Calculations on monoclinic Ca$_4$Pd$_3$Ag$_2$ (C2/m) with r2SCAN yield a plasma frequency of 4.08 eV, a v$_F$,rms of 6.10 ×10⁵ m/s, a product of resistivity and mean free path of 19.6 ×10⁻¹⁶ Ω m², a smallest intraband plasma frequency of 3.72 eV, a largest principal plasma frequency of 4.42 eV and a resistivity–mean free path product along the best axis of 17.3 ×10⁻¹⁶ Ω m².